Computed values

r2SCAN predicts that LaMnSbO6 [P312] has a B0 of 154 GPa. r2SCAN+rVV10 gives ZnCdHg₂S₄ [I-42m, tetragonal] a B0 of 67 GPa. r2SCAN+rVV10 gives InZn₂AgTe₄ [I-42m, tetragonal] a B0 of 48 GPa. r2SCAN predicts that ordered Zr₀.₅Ti₀.₅W₂ [F-43m, cubic] has a B0 of 224 GPa. r2SCAN+rVV10 predicts that PdSr₂ [Pnma, orthorhombic] has a B0 of 31 GPa. r2SCAN+rVV10 gives Cd₃Mg₂TeS₄ [I-4m2, tetragonal] a B0 of 57 GPa. r2SCAN+rVV10 predicts that SnRhTa [F-43m, cubic] has a B0 of 186 GPa. r2SCAN predicts that Ti2VMo2 [R-3m] has a B0 of 170 GPa.